Simulation summary

When orthorhombic KNaS [#62] is calculated with GGA-PBEsol, the formation energy is -0.87 eV per atom.

We ran GAM on orthorhombic ordered Zr0.5Ti0.5GeO4 [#21] and found that its formation energy is -2.07 eV per atom.